DFT results

hydroxylated α-Al2O3(0001), with 15.3 bridging OH per nm², Al atom (bonded to 3 F, and to O of the surface) of intact adsorbed AlF3, coverage 0.73 per nm² / PBEsol ΔSCF on r2SCAN+rVV10 geometries (remark: its lab check passed, but had no case like this) / Al 2p3/2 binding energy shift relative to the substrate peak: 2.01 eV